DFT results

[BEEF-vdW on rev-vdW-DF2 geometries] clean Co(0001) single-crystal surface, ordered monolayer of the alkyne C14H26 (R-C≡CH → RCC* + ½ H2, R = dodecyl), molecular coverage 4.76 nm⁻², 1 per periodic cell (remark: not checked against measurements): average reaction energy per adsorbate (uncoated surface and gas as reference, negative = favourable) = -2.09 eV, bare-surface work function Φ0 = 5.13 eV
[rev-vdW-DF2] bare α-Al2O3(0001), ordered monolayer of the thiol C11H22S (R-SH → RS* + H*, R = undec-10-enyl, H* on a surface anion), 5.11 molecules per nm², 1 per cell (remark: not checked against measurements): average reaction energy per adsorbate (uncoated surface and gas as reference, negative = favourable) = -2.22 eV, areal reaction energy ΔE/A (uncoated surface and gas as reference, ΔE < 0 favorable) = -11.3 eV/nm²
[r2SCAN+rVV10 on rev-vdW-DF2 geometries] bare W(110), ordered monolayer of the phosphonic acid C12H27O3P (R-PO(OH)2 → RPO3* + H2, R = dodecyl), 4.72 molecules per nm², 1 per cell (remark: not checked against measurements): average reaction energy per adsorbate (uncoated surface and gas as reference, negative = favourable) = -4.54 eV, bare-surface work function Φ0 = 5.02 eV
[r2SCAN+rVV10 on rev-vdW-DF2 geometries] bare Ru(0001), ordered monolayer of the phosphonic acid C11H25O3P (R-PO(OH)2 → RPO3H* + ½ H2, R = undecyl), 3.97 molecules per nm², 1 per cell (remark: not checked against measurements): average reaction energy per adsorbate (uncoated surface and gas as reference, negative = favourable) = -3.18 eV, bare-surface work function Φ0 = 5.17 eV
[BEEF-vdW on rev-vdW-DF2 geometries] clean Mo(110) single-crystal surface, ordered monolayer of the carboxylic acid C19H38O2 (R-COOH → RCOO* + ½ H2, R = octadecyl), molecular coverage 3.58 nm⁻², 1 per periodic cell (remark: not checked against measurements; a carboxylate has bent over, and binds through its carbon too): average reaction energy per adsorbate (uncoated surface and gas as reference, negative = favourable) = -2.98 eV
[BEEF-vdW on rev-vdW-DF2 geometries] bare monoclinic ZrO2(-111) substrate, ordered monolayer of the phosphonic acid C6H7O3P (R-PO(OH)2 → RPO3H* + H*, R = phenyl, H* on a surface anion), molecular coverage 4.51 nm⁻², 2 per periodic cell (remark: not checked against measurements): average reaction energy per adsorbate (uncoated surface and gas as reference, negative = favourable) = -2.08 eV
[r2SCAN+rVV10 on rev-vdW-DF2 geometries] bare Cu2O(111) surface, ordered monolayer of the amine C10H6F17N (R-NH2 → RNH2*, R = 1H,1H,2H,2H-perfluorodecyl), molecular coverage 3.23 nm⁻², 1 per periodic cell (remark: not checked against measurements; a non-stoichiometric surface may be more stable; includes a rearrangement of the surface): average reaction energy per adsorbate (uncoated surface and gas as reference, negative = favourable) = -2.57 eV
[rev-vdW-DF2] bare (101)-oriented anatase TiO2 substrate, ordered monolayer of the thiol C12H26S (R-SH → RS* + H*, R = dodecyl, H* on a surface anion), molecular coverage 2.58 nm⁻², 1 per periodic cell (remark: not checked against measurements; protons moved, so the layer isn't quite the equation's product): average reaction energy per adsorbate (uncoated surface and gas as reference, negative = favourable) = -1.74 eV, areal reaction energy ΔE/A (uncoated surface and gas as reference, ΔE < 0 favorable) = -4.5 eV/nm²
[r2SCAN+rVV10 on rev-vdW-DF2 geometries] bare monoclinic WO3(001) substrate, ordered monolayer of the carboxylic acid C13H26O2 (R-COOH → RCOO* + H*, R = dodecyl, H* on a surface anion), molecular coverage 1.84 nm⁻², 1 per periodic cell (remark: not checked against measurements; protons moved, so the layer isn't quite the equation's product): average reaction energy per adsorbate (uncoated surface and gas as reference, negative = favourable) = -2.22 eV
[BEEF-vdW on rev-vdW-DF2 geometries] H-passivated Si(111) surface with one H per top-layer Si, ordered monolayer of the alkyne C8H6 (Si-H* + R-C≡CH → Si-CH=CHR*, R = phenyl), molecular coverage 5.21 nm⁻², 2 per periodic cell (remark: not checked against measurements): average reaction energy per adsorbate (uncoated surface and gas as reference, negative = favourable) = -1.87 eV
[r2SCAN+rVV10 on rev-vdW-DF2 geometries] clean Cu(111) single-crystal surface, ordered monolayer of the phosphonic acid C8H19O3P (R-PO(OH)2 → RPO3H* + ½ H2, R = octyl), molecular coverage 4.55 nm⁻², 1 per periodic cell (remark: not checked against measurements): average reaction energy per adsorbate (uncoated surface and gas as reference, negative = favourable) = -2.19 eV, bare-surface work function Φ0 = 4.94 eV
[BEEF-vdW on rev-vdW-DF2 geometries] clean Au(111) single-crystal surface, ordered monolayer of the alkyne C20H38 (R-C≡CH → RCC* + ½ H2, R = octadecyl), molecular coverage 3.92 nm⁻², 2 per periodic cell (remark: not checked against measurements; without the herringbone reconstruction): average reaction energy per adsorbate (uncoated surface and gas as reference, negative = favourable) = -0.31 eV, bare-surface work function Φ0 = 5.39 eV
[r2SCAN+rVV10 on rev-vdW-DF2 geometries] clean Ta(110) single-crystal surface, ordered monolayer of the phosphonic acid C10H6F17O3P (R-PO(OH)2 → RPO3H* + ½ H2, R = 1H,1H,2H,2H-perfluorodecyl), molecular coverage 3.26 nm⁻², 1 per periodic cell (remark: not checked against measurements): average reaction energy per adsorbate (uncoated surface and gas as reference, negative = favourable) = -3.93 eV, bare-surface work function Φ0 = 4.99 eV
[BEEF-vdW on rev-vdW-DF2 geometries] clean Pt(111) single-crystal surface, ordered monolayer of the thiol C18H38S (R-SH → RS* + ½ H2, R = octadecyl), molecular coverage 5 nm⁻², 1 per periodic cell (remark: not checked against measurements): average reaction energy per adsorbate (uncoated surface and gas as reference, negative = favourable) = -1.90 eV, bare-surface work function Φ0 = 5.92 eV
[BEEF-vdW on rev-vdW-DF2 geometries] OH-terminated α-cristobalite SiO2(101) (single silanols, 4.9 nm⁻²), ordered monolayer of the silanetriol C7H10O3Si (O-H* + R-Si(OH)3 → O-Si(OH)2R* + H2O, R = benzyl), molecular coverage 4.9 nm⁻², 2 per periodic cell (remark: not checked against measurements; the silanes aren't cross-linked): average reaction energy per adsorbate (uncoated surface and gas as reference, negative = favourable) = -0.48 eV
[optB88-vdW on rev-vdW-DF2 geometries] clean Ag(111) single-crystal surface, ordered monolayer of the thiol C12H10S (R-SH → RS* + ½ H2, R = biphenyl-4-yl), molecular coverage 4.63 nm⁻², 2 per periodic cell (remark: not checked against measurements; without the metal adatoms that real thiolates bind): average reaction energy per adsorbate (uncoated surface and gas as reference, negative = favourable) = -1.61 eV